Relaxed structures from a DFT study of Hf on Si's site near the interface of orthorhombic Hf0.5Zr0.5O2(100) on amorphous SiO2

They can include metastable forms and reference structures, such as a clean host or a free molecule. Learned potentials proposed many of the starting structures, and made any amorphous part.

A periodic cell (Hf26O174Si36Zr25), relaxed in r2SCAN:
261
Lattice="11.3069 0 0 0.0483 11.343 0 0 0 25.8547" pbc="T T T"
O 0.109 9.557 0.001
O 0.495 0.731 0.069
O 9.552 7.424 0.067
O 6.715 1.046 0.187
O 0.47 6.173 0.245
O 5.064 7.685 0.161
O 7.373 8.983 0.158
O 2.591 10.828 0.242
O 9.316 1.821 0.289
O 5.047 4.114 0.372
Hf 1.659 4.684 0.813
Hf 3.628 9.109 0.867
Zr 9.178 3.946 1.114
Zr 4.591 5.846 1.102
Zr 0.036 7.854 1.142
Zr 2.347 1.29 1.347
Zr 6.712 10.665 1.302
Hf 5.923 2.762 1.375
Hf 7.98 7.409 1.419
Hf 10.332 0.504 1.511
O 11.066 3.707 1.655
O 4.293 1.563 1.763
O 1.92 8.444 1.775
O 8.697 10.759 1.782
O 6.447 6.281 2.094
O 2.992 5.484 2.447
O 5.094 10.095 2.365
O 7.622 3.322 2.497
O 8.839 5.58 2.453
O 9.724 7.926 2.525
O 0.709 1.094 2.565
O 2.054 3.204 2.561
O 4.16 7.796 2.598
O 6.472 0.976 2.798
O 10.95 10.237 2.752
O 0.566 6.508 2.927
O 7.324 8.829 2.874
O 9.692 1.77 3.038
O 5.223 4.007 3.037
O 2.835 11.154 2.971
Zr 0.21 2.889 3.617
Zr 2.377 7.365 3.57
Zr 4.607 0.564 3.678
Zr 6.961 5.108 3.675
Zr 9.219 9.685 3.684
Hf 5.555 8.575 3.94
Hf 3.397 4.083 3.994
Hf 10.182 6.365 3.991
Hf 7.904 1.817 4.073
Hf 1.135 10.898 4.054
O 10.283 4.298 4.441
O 3.546 2.048 4.548
O 1.291 8.855 4.505
O 5.771 6.551 4.551
O 8.121 11.132 4.571
O 2.731 5.829 5.033
O 5.017 10.337 5.004
O 0.445 1.321 5.069
O 7.244 3.548 5.113
O 9.524 8.104 5.052
O 1.629 3.578 5.235
O 8.398 5.844 5.196
O 3.886 8.11 5.244
O 10.691 10.377 5.325
O 6.144 1.282 5.369
O 6.937 8.825 5.631
O 4.646 4.28 5.742
O 0.135 6.536 5.686
O 2.455 11.122 5.725
O 9.166 2.051 5.762
Zr 2.287 1.838 6.305
Zr 9.068 4.106 6.305
Zr 4.545 6.364 6.283
Zr 0.051 8.624 6.287
Zr 6.844 10.873 6.297
Hf 10.338 0.651 6.646
Hf 1.322 5.161 6.633
Hf 8.075 7.446 6.597
Hf 3.611 9.699 6.615
Hf 5.816 2.898 6.687
O 10.918 3.996 7.15
O 6.405 6.254 7.131
O 1.902 8.569 7.125
O 4.102 1.765 7.232
O 8.654 10.864 7.198
O 0.81 1.141 7.633
O 9.858 7.972 7.638
O 7.608 3.451 7.738
O 3.094 5.679 7.669
O 5.374 10.25 7.659
O 8.763 5.708 7.837
O 1.961 3.419 7.945
O 4.258 7.996 7.859
O 11.013 10.231 7.857
O 6.501 1.182 8.004
O 0.722 6.296 8.325
O 7.485 8.596 8.303
O 9.748 1.773 8.435
O 5.22 3.985 8.436
O 3.041 10.821 8.387
Zr 6.934 5.239 8.93
Zr 2.49 7.443 8.882
Zr 9.197 9.76 8.909
Zr 4.727 0.651 8.986
Zr 0.162 2.905 8.968
Hf 10.194 6.444 9.184
Hf 1.196 10.861 9.163
Hf 5.682 8.725 9.296
Hf 7.911 1.947 9.368
Hf 3.405 4.051 9.36
O 1.204 8.796 9.642
O 5.692 6.635 9.688
O 10.302 4.379 9.829
O 3.503 1.989 9.995
O 8.251 11.297 9.963
O 0.59 1.242 10.158
O 9.61 8.174 10.236
O 2.724 5.839 10.257
O 5.131 10.47 10.286
O 7.299 3.724 10.435
O 8.409 6 10.41
O 10.697 10.405 10.384
O 3.888 8.214 10.535
O 1.587 3.568 10.646
O 6.172 1.475 10.652
O 7.037 8.97 10.926
O 11.317 6.566 11.019
O 4.657 4.309 11.06
O 2.252 10.871 11.129
O 9.165 2.227 11.163
Zr 0.161 8.691 11.448
Zr 2.176 1.584 11.546
Zr 9.051 4.301 11.518
Zr 4.467 6.417 11.456
Hf 10.042 0.453 11.701
Zr 6.772 10.982 11.691
Hf 8.262 7.592 11.848
Hf 1.235 5.291 11.875
Hf 5.918 3.067 12.134
O 6.407 6.406 12.159
O 1.863 8.252 12.274
Hf 3.394 9.539 12.268
O 10.871 4.012 12.573
O 8.505 11.121 12.594
O 0.281 1.517 12.682
O 3.022 5.825 12.841
O 9.927 8.222 12.895
O 3.515 1.032 12.957
O 8.802 5.848 13.004
O 11.044 10.361 12.951
O 5.197 10.408 13.085
O 6.121 1.29 13.167
O 7.475 3.845 13.243
O 4.64 7.776 13.171
O 1.931 3.309 13.278
Si 0.316 2.912 13.481
O 7.311 8.335 13.527
O 4.573 3.465 13.603
Si 6.13 7.278 13.571
Si 4.82 0.516 13.79
O 0.82 5.89 13.799
Si 10.418 9.307 14.024
O 2.758 9.903 14.132
Si 7.84 5.19 14.161
Si 2.307 6.148 14.335
Si 3.197 3.539 14.402
O 6.52 6.07 14.626
O 0.392 8.739 14.814
O 11.196 2.735 14.979
O 2.913 4.913 15.195
O 2.619 7.472 15.173
Si 1.965 8.959 15.157
O 9.32 9.64 15.156
O 4.764 0.647 15.416
O 2.906 2.375 15.489
O 8.734 4.991 15.486
O 0.514 0.351 16.123
Si 11.215 1.829 16.322
Si 4.138 1.82 16.377
O 9.639 7.345 16.434
O 5.156 3.09 16.541
Si 9.391 8.943 16.632
O 9.652 1.653 16.696
Si 9.478 5.761 16.72
O 1.934 9.562 16.672
O 10.865 4.995 17.045
Si 0.724 10.483 17.215
O 7.989 9.177 17.427
O 10.635 9.651 17.416
O 0.68 2.685 17.458
O 7.57 3.035 17.463
Si 6.083 3.541 17.792
O 3.664 1.405 17.875
Si 8.833 2.198 17.976
O 6.126 5.139 18.109
O 8.677 5.554 18.09
Si 11.193 3.894 18.209
O 1.088 11.173 18.629
O 8.283 0.919 18.78
O 9.852 3.159 18.811
Si 7.304 8.927 18.884
Si 7.366 5.795 18.969
O 5.529 2.739 19.085
O 5.715 9.208 19.059
O 0.766 4.566 19.349
O 7.408 7.368 19.257
Si 4.197 1.856 19.358
O 3.314 8.656 19.867
O 8.065 9.887 19.944
Si 8.664 0.016 20.059
Si 0.533 10.896 20.121
O 4.577 0.534 20.175
O 10.29 11.239 20.194
O 3.228 2.666 20.388
O 7.422 5 20.367
O 1.244 6.954 20.39
Si 4.844 8.826 20.386
O 0.786 9.364 20.476
Si 1.13 5.377 20.695
Si 1.984 8.334 20.764
O 5.366 7.478 21.142
O 1.236 0.462 21.209
O 2.635 5.043 21.158
O 8.142 0.813 21.341
O 5.078 4.192 21.359
Si 3.545 3.797 21.535
O 5.092 9.908 21.583
Si 4.712 0.124 21.737
Si 6.602 4.559 21.683
O 0.086 4.978 21.851
O 7.329 3.233 22.247
O 2.554 8.563 22.259
Si 7.323 1.632 22.426
O 5.828 1.028 22.48
O 3.396 0.334 22.636
Si 1.794 0.445 22.71
O 6.529 5.784 22.744
Si 5.542 7.075 22.71
O 3.271 3.425 23.101
O 1.348 1.815 23.425
O 9.477 6.621 23.429
O 4.092 6.785 23.357
O 1.382 6.81 23.578
Si 2.731 7.665 23.616
O 6.229 8.262 23.615
Hf 11.228 5.609 23.698
O 1.231 10.653 23.692
O 8.098 1.379 23.825
Si 2.108 3.019 24.16
O 0.992 4.114 24.579
Si 8.862 6.343 24.868
O 2.832 8.564 24.941
Si 6.012 8.69 25.141
O 9.621 4.891 25.211
Si 7.92 1.877 25.32
Si 1.127 10.659 25.302
O 7.409 6.339 25.529
O 5.275 10.094 25.553
O 2.573 2.733 25.711
O 7.462 3.363 25.737
O 3.034 5.708 25.769

A periodic cell (Hf26O174Si36Zr25, charge +3, net moment 1 μB), relaxed in HSE06:
261
Lattice="11.3069 0 0 0.0483 11.343 0 0 0 25.8547" pbc="T T T"
O 2.729 5.964 0.048
O 10.891 5.441 0.058
O 9.827 7.849 0.096
O 11.05 10.294 0.077
O 6.734 1.1 0.196
O 4.655 7.778 0.223
O 9.297 1.979 0.327
O 7.171 8.791 0.282
O 2.35 10.744 0.296
O 4.86 4.248 0.418
Zr 2.382 1.781 0.971
Zr 9.07 4.135 1.099
Hf 1.26 4.906 1.221
Zr 4.577 5.955 1.28
Zr 11.322 8.679 1.279
Zr 6.839 10.745 1.3
Hf 10.432 0.639 1.434
Hf 5.86 2.85 1.357
Hf 3.628 9.536 1.378
Hf 8.159 7.416 1.481
O 1.913 8.39 1.713
O 8.77 10.761 1.746
O 4.224 1.635 1.806
O 10.913 3.667 1.807
O 6.488 6.305 1.906
O 7.662 3.385 2.447
O 0.901 1.072 2.47
O 1.974 3.364 2.492
O 3.028 5.564 2.513
O 5.351 10.131 2.497
O 8.816 5.662 2.604
O 9.878 7.98 2.576
O 6.465 1.081 2.744
O 4.127 7.933 2.745
O 11.029 10.226 2.666
O 0.604 6.273 2.758
O 5.246 4.102 2.997
O 7.479 8.692 2.996
O 3.015 10.755 2.979
O 9.756 1.642 3.115
Zr 4.658 0.585 3.706
Zr 0.19 2.833 3.679
Zr 7 5.151 3.716
Zr 2.392 7.346 3.673
Zr 9.254 9.717 3.764
Hf 3.42 4.081 4.035
Hf 10.259 6.353 4.042
Hf 1.235 10.922 4.023
Hf 7.932 1.835 4.064
Hf 5.656 8.61 4.059
O 1.251 8.827 4.423
O 3.506 2.025 4.468
O 10.34 4.295 4.483
O 5.816 6.563 4.508
O 8.076 11.128 4.531
O 0.489 1.301 5.039
O 2.764 5.827 5.043
O 7.274 3.59 5.064
O 9.556 8.122 5.069
O 5.044 10.376 5.061
O 1.67 3.564 5.234
O 8.473 5.85 5.224
O 6.158 1.317 5.321
O 3.931 8.097 5.295
O 10.734 10.397 5.252
O 0.246 6.576 5.621
O 9.171 2.06 5.743
O 4.669 4.282 5.697
O 6.96 8.852 5.686
O 2.485 11.12 5.675
Zr 2.296 1.828 6.329
Zr 9.081 4.109 6.341
Zr 4.559 6.366 6.334
Zr 0.061 8.655 6.302
Zr 6.839 10.921 6.34
Hf 8.102 7.447 6.641
Hf 10.34 0.656 6.652
Hf 5.828 2.911 6.702
Hf 1.338 5.15 6.668
Hf 3.636 9.709 6.652
O 10.926 4.023 7.149
O 6.412 6.258 7.111
O 1.902 8.605 7.107
O 4.12 1.771 7.192
O 8.668 10.856 7.17
O 0.819 1.148 7.579
O 9.9 7.966 7.629
O 7.614 3.457 7.716
O 3.11 5.693 7.654
O 5.405 10.251 7.673
O 8.752 5.716 7.847
O 11.015 10.241 7.819
O 1.966 3.422 7.938
O 4.25 8.005 7.872
O 6.512 1.183 7.963
O 0.733 6.303 8.3
O 7.515 8.588 8.319
O 9.767 1.787 8.398
O 5.22 3.994 8.403
O 3.061 10.86 8.354
Zr 6.927 5.237 8.95
Zr 2.49 7.446 8.901
Zr 9.214 9.749 8.913
Zr 4.75 0.655 8.995
Zr 0.172 2.904 8.977
Hf 10.205 6.428 9.204
Hf 1.218 10.834 9.159
Hf 5.693 8.718 9.321
Hf 7.93 1.942 9.375
Hf 3.411 4.036 9.394
O 1.2 8.781 9.631
O 5.697 6.63 9.675
O 10.308 4.372 9.816
O 3.546 1.985 10.005
O 8.307 11.296 9.96
O 0.661 1.242 10.069
O 2.722 5.844 10.24
O 9.599 8.172 10.224
O 5.149 10.485 10.258
O 7.298 3.719 10.399
O 8.411 5.985 10.41
O 10.716 10.398 10.355
O 3.889 8.214 10.531
O 6.195 1.461 10.618
O 1.621 3.556 10.646
O 7.03 8.982 10.926
O 4.668 4.335 11.032
O 11.322 6.572 10.997
O 9.162 2.227 11.126
O 2.253 10.851 11.105
Zr 2.18 1.538 11.538
Zr 9.02 4.295 11.514
Zr 4.435 6.428 11.459
Zr 0.131 8.684 11.451
Hf 9.97 0.414 11.67
Zr 6.724 10.973 11.706
Hf 1.217 5.286 11.877
Hf 8.228 7.578 11.855
Hf 5.877 3.055 12.126
O 6.365 6.425 12.14
O 1.824 8.247 12.262
Hf 3.343 9.525 12.352
O 0.282 1.487 12.528
O 10.863 4.008 12.485
O 8.442 11.135 12.591
O 3 5.821 12.838
O 9.899 8.195 12.87
O 10.966 10.337 12.925
O 3.454 0.944 12.982
O 8.755 5.819 13
O 6.056 1.276 13.128
O 5.182 10.389 13.095
O 7.422 3.837 13.202
O 4.597 7.776 13.168
O 1.847 3.245 13.344
Si 0.232 2.852 13.377
O 4.484 3.418 13.538
O 7.277 8.319 13.519
Si 6.088 7.277 13.566
Si 4.79 0.493 13.808
O 0.799 5.859 13.781
Si 10.346 9.289 14.016
Si 7.771 5.171 14.148
O 2.7 9.859 14.194
Si 2.274 6.127 14.342
Si 3.152 3.5 14.415
O 6.45 6.05 14.594
O 10.773 2.526 14.705
O 0.313 8.719 14.804
O 9.205 9.613 15.103
O 2.89 4.888 15.184
O 2.533 7.446 15.207
Si 1.87 8.93 15.21
O 4.787 0.628 15.427
O 2.957 2.354 15.525
O 8.616 4.952 15.493
O 0.262 0.192 15.883
Si 10.966 1.669 16.065
Si 4.187 1.802 16.407
O 9.474 7.33 16.366
O 5.225 3.053 16.571
Si 9.205 8.917 16.581
O 9.485 1.524 16.658
Si 9.405 5.75 16.678
O 1.764 9.561 16.716
O 10.837 5.025 16.877
O 0.604 2.6 16.973
Si 0.489 10.475 17.123
O 7.797 9.139 17.383
O 10.435 9.615 17.383
O 7.619 3.065 17.572
Si 6.118 3.541 17.829
Si 11.298 3.805 17.845
O 3.728 1.386 17.914
Si 8.88 2.189 17.994
O 6.15 5.139 18.136
O 8.714 5.559 18.112
O 0.654 0.053 18.452
O 10.039 3.132 18.648
O 1.183 4.327 18.786
O 8.375 0.985 18.914
Si 7.186 8.903 18.876
Si 7.395 5.796 18.977
O 5.555 2.767 19.134
O 5.597 9.107 19.188
O 7.381 7.364 19.282
Si 4.264 1.837 19.391
O 1.696 6.898 19.428
O 0.733 9.314 19.844
Si 1.345 5.404 19.945
O 7.949 9.898 19.89
Si 0.398 10.88 19.954
Si 8.647 11.322 20.135
O 4.691 0.529 20.213
O 3.259 8.856 20.336
O 3.3 2.633 20.449
O 7.466 5.05 20.408
Si 1.786 8.229 20.352
O 10.194 11.07 20.413
Si 4.842 8.851 20.601
O 11.283 5.456 20.831
O 2.51 5.017 21.001
O 1.198 0.315 21.081
O 5.034 4.41 21.294
O 8.003 0.716 21.422
O 5.237 7.463 21.36
Si 3.537 3.878 21.475
Si 6.584 4.598 21.669
O 5.227 9.948 21.737
Si 4.731 0.146 21.785
O 1.275 7.889 21.864
O 7.233 3.225 22.199
O 3.32 0.284 22.525
Si 7.252 1.642 22.46
Hf 0.169 6.43 22.467
Si 1.741 0.544 22.563
O 5.748 1.085 22.621
O 6.567 5.762 22.823
Si 5.497 6.969 22.864
O 3.353 3.613 23.087
O 1.412 2.018 23.177
O 1.518 5.662 23.633
O 4.098 6.477 23.564
O 9.866 6.529 23.605
O 1.146 10.845 23.662
O 8.105 1.482 23.839
O 6.028 8.171 23.834
Si 2.481 2.772 24.17
Si 2.727 6.389 24.351
O 2.243 8.079 24.633
O 0.978 8.076 24.933
O 3.293 1.681 25.035
Si 9.814 6.417 25.179
Si 1.03 11.053 25.24
Si 7.914 1.964 25.326
Si 5.752 8.7 25.313
O 1.836 3.503 25.562
O 7.407 3.448 25.722
O 0.568 1.186 25.79
O 8.437 5.83 25.848
O 5.168 10.157 25.758

A periodic cell (Hf26O174Si36Zr25, charge +3, net moment 1 μB), relaxed in HSE06:
261
Lattice="11.3069 0 0 0.0483 11.343 0 0 0 25.8547" pbc="T T T"
O 10.849 5.34 0.04
O 8.385 5.78 0.036
O 9.799 7.783 0.055
O 11.124 10.224 0.143
O 6.682 1.086 0.172
O 2.547 5.958 0.211
O 4.593 7.863 0.154
O 2.427 10.955 0.249
O 9.244 1.927 0.331
O 7.128 8.768 0.252
O 4.819 4.238 0.429
Zr 2.229 1.758 1.09
Zr 9.044 4.084 1.125
Zr 4.345 6 1.086
Hf 1.262 4.966 1.24
Zr 11.296 8.563 1.309
Hf 3.612 9.57 1.343
Zr 6.798 10.735 1.275
Hf 10.362 0.584 1.439
Hf 5.813 2.852 1.351
Hf 8.051 7.355 1.468
O 4.147 1.6 1.621
O 1.902 8.523 1.746
O 8.731 10.727 1.716
O 10.864 3.596 1.828
O 6.384 6.271 1.905
O 0.851 1.05 2.464
O 1.946 3.345 2.505
O 7.644 3.338 2.454
O 5.305 10.127 2.465
O 3.071 5.551 2.628
O 8.756 5.625 2.616
O 9.783 7.94 2.566
O 6.403 1.062 2.721
O 0.57 6.362 2.685
O 4.099 7.954 2.706
O 10.979 10.181 2.688
O 7.421 8.688 2.978
O 2.979 10.793 2.962
O 9.718 1.583 3.125
O 5.245 3.914 3.079
Zr 4.625 0.562 3.69
Zr 0.13 2.821 3.693
Zr 6.913 5.122 3.681
Zr 2.418 7.349 3.686
Zr 9.209 9.69 3.755
Hf 10.199 6.354 4.034
Hf 5.627 8.585 4.034
Hf 1.198 10.878 4.029
Hf 7.883 1.823 4.061
Hf 3.41 4.067 4.067
O 3.462 1.988 4.441
O 1.235 8.807 4.441
O 10.323 4.297 4.477
O 5.766 6.544 4.517
O 8.034 11.108 4.513
O 0.468 1.271 5.032
O 5.017 10.366 5.035
O 7.255 3.58 5.079
O 2.724 5.832 5.092
O 9.526 8.11 5.067
O 1.647 3.545 5.241
O 8.442 5.842 5.217
O 6.135 1.303 5.314
O 3.899 8.09 5.277
O 10.704 10.373 5.26
O 0.198 6.553 5.612
O 9.161 2.052 5.724
O 4.642 4.273 5.724
O 6.927 8.831 5.676
O 2.454 11.093 5.675
Zr 2.279 1.808 6.321
Zr 9.056 4.106 6.33
Zr 4.54 6.359 6.343
Zr 0.043 8.632 6.304
Zr 6.823 10.903 6.325
Hf 10.322 0.642 6.642
Hf 8.08 7.433 6.634
Hf 3.616 9.699 6.647
Hf 5.824 2.9 6.699
Hf 1.32 5.142 6.668
O 10.905 4.013 7.149
O 6.398 6.242 7.114
O 1.89 8.585 7.106
O 4.106 1.757 7.176
O 8.652 10.844 7.156
O 0.805 1.135 7.581
O 9.881 7.954 7.628
O 7.611 3.446 7.72
O 3.104 5.672 7.679
O 5.388 10.242 7.66
O 8.741 5.707 7.849
O 11.003 10.23 7.82
O 1.95 3.411 7.935
O 4.242 7.993 7.862
O 6.502 1.176 7.951
O 0.724 6.304 8.295
O 7.504 8.583 8.309
O 3.048 10.851 8.347
O 9.759 1.773 8.391
O 5.221 3.976 8.407
Zr 2.487 7.437 8.899
Zr 9.202 9.742 8.908
Zr 4.742 0.648 8.983
Zr 0.162 2.895 8.97
Zr 6.925 5.226 8.951
Hf 10.197 6.422 9.204
Hf 1.205 10.838 9.153
Hf 5.692 8.714 9.315
Hf 7.926 1.935 9.365
Hf 3.402 4.04 9.38
O 1.207 8.786 9.624
O 5.697 6.625 9.669
O 10.315 4.367 9.825
O 8.283 11.287 9.933
O 3.535 1.981 9.984
O 0.634 1.237 10.088
O 2.72 5.843 10.248
O 9.608 8.168 10.223
O 5.153 10.48 10.25
O 7.309 3.714 10.404
O 8.419 5.981 10.416
O 10.71 10.393 10.351
O 3.894 8.21 10.521
O 6.191 1.46 10.6
O 1.616 3.553 10.639
O 7.042 8.974 10.916
O 4.672 4.332 11.021
O 11.331 6.565 10.997
O 9.173 2.218 11.119
O 2.262 10.86 11.096
Zr 4.453 6.424 11.45
Zr 0.152 8.68 11.438
Zr 2.191 1.545 11.528
Zr 9.039 4.288 11.519
Hf 10.018 0.425 11.671
Zr 6.757 10.973 11.681
Hf 1.231 5.281 11.881
Hf 8.257 7.585 11.862
Hf 5.897 3.054 12.103
O 6.387 6.439 12.13
O 1.844 8.258 12.26
Hf 3.369 9.53 12.328
O 10.87 3.998 12.536
O 0.302 1.498 12.564
O 8.483 11.117 12.563
O 3.022 5.822 12.83
O 9.943 8.204 12.884
O 11.033 10.344 12.915
O 3.494 0.971 12.954
O 8.771 5.829 12.999
O 6.099 1.277 13.11
O 4.617 7.789 13.148
O 5.208 10.396 13.066
O 7.441 3.843 13.186
O 1.903 3.266 13.309
Si 0.292 2.861 13.415
O 4.54 3.44 13.54
O 7.302 8.328 13.521
Si 6.105 7.293 13.553
Si 4.824 0.499 13.78
O 0.828 5.873 13.785
Si 10.438 9.296 14.012
Si 7.771 5.179 14.132
O 2.766 9.875 14.188
Si 2.309 6.135 14.335
Si 3.198 3.519 14.396
O 6.453 6.059 14.579
O 11.004 2.54 14.825
O 0.403 8.743 14.815
O 9.339 9.643 15.132
O 2.921 4.896 15.177
O 2.605 7.449 15.194
Si 1.962 8.939 15.216
O 4.824 0.634 15.4
O 3.002 2.372 15.505
O 8.605 4.954 15.482
O 0.436 0.221 16.086
Si 11.143 1.702 16.198
O 9.614 7.304 16.321
Si 4.235 1.81 16.38
O 5.295 3.04 16.568
Si 9.447 5.733 16.637
Si 9.398 8.893 16.577
O 9.629 1.593 16.721
O 1.908 9.528 16.743
O 10.851 4.957 16.798
O 0.737 2.62 17.166
Si 0.664 10.432 17.251
O 8 9.111 17.367
O 10.614 9.551 17.435
O 7.678 3.052 17.627
Si 6.168 3.529 17.841
O 3.748 1.393 17.877
Si 0.045 3.879 17.897
Si 8.975 2.228 18.046
O 6.208 5.135 18.133
O 8.77 5.567 18.085
O 10.099 3.207 18.726
O 0.92 11.206 18.665
O 1.178 4.596 18.772
O 8.507 0.996 18.947
Si 7.416 8.896 18.853
Si 7.459 5.792 18.971
O 5.824 9.154 19.011
O 5.564 2.758 19.135
O 7.51 7.357 19.312
Si 4.224 1.882 19.358
O 1.71 7.144 19.541
O 8.199 9.875 19.875
Si 1.339 5.637 19.965
O 3.476 9.073 20.034
Si 8.717 0.005 20.181
O 4.543 0.591 20.25
Si 0.538 10.945 20.217
O 3.217 2.754 20.305
O 7.468 5.024 20.399
Si 5.041 8.926 20.401
Si 2.094 8.391 20.487
O 0.854 9.396 20.494
O 10.318 11.25 20.551
O 11.284 5.604 20.84
O 2.559 5.186 20.926
O 5.276 7.529 21.218
O 1.333 0.494 21.295
O 5.008 4.357 21.334
O 7.958 0.712 21.406
Si 3.466 3.943 21.385
O 5.603 9.991 21.491
Si 4.828 0.052 21.737
Si 6.558 4.604 21.659
O 2.28 8 22.049
O 7.233 3.243 22.21
Si 7.225 1.65 22.451
O 3.53 11.016 22.543
O 5.703 1.106 22.601
Si 1.996 0.234 22.734
Hf 11.157 5.179 22.709
Si 5.495 7.063 22.748
O 6.527 5.819 22.758
O 3.047 3.657 22.932
Si 2.529 7.084 23.313
O 0.416 3.427 23.37
O 4.057 6.631 23.411
O 1.42 5.973 23.452
O 9.746 6.194 23.613
O 2.154 1.481 23.743
O 1.13 10.62 23.704
O 8.07 1.475 23.829
O 6.012 8.246 23.755
Si 1.892 3.063 23.915
O 2.17 8.152 24.686
O 0.942 7.967 25.062
Si 9.759 6.334 25.192
Si 7.87 1.946 25.324
Si 5.726 8.738 25.251
Si 1.019 11.044 25.253
O 2.016 3.308 25.561
O 7.374 3.428 25.721
O 5.176 10.208 25.703
O 0.476 1.165 25.779
